Calculated properties

## silver antimony sulfide (space group Fd-3m)
r2SCAN results
magnetic moment: 0.0 μB/atom

## MgNi<sub>3</sub>Pd<sub>4</sub> (space group P4/mmm)
PBEsol results
bulk modulus K: 176 GPa